First-principles data

1. CaHfPt2As2 (P63/mmc): r2SCAN volume 19.6 Å³ per atom
2. CaMnO(AsO₄) (No. 19): r2SCAN+U nearest neighbours (As–O) 1.68 Å, nearest neighbours (Mn–O) 1.85 Å, nearest neighbours (Ca–O) 2.29 Å